Simulation summary

r2SCAN gives cleavage through a sheet of interstitial H in the (111) plane of Al (space group Fm-3m) (14.52 H per nm² or 1 per primitive cell of the plane, neutral cell, cut between atomic planes 2.30 Å apart) (remark: the guests by themselves already part the crystal) a cohesive stress at a rigid separation of 0.25 Å of 14.3 GPa, a cohesive stress at a rigid separation of 0.4 Å of 15.9 GPa, a cohesive stress at a rigid separation of 0.45 Å of 15.8 GPa, a cohesive stress at a rigid separation of 0.65 Å of 14.0 GPa, a cohesive stress at a rigid separation of 0.9 Å of 10.5 GPa and a cohesive stress at a rigid separation of 1.4 Å of 4.91 GPa.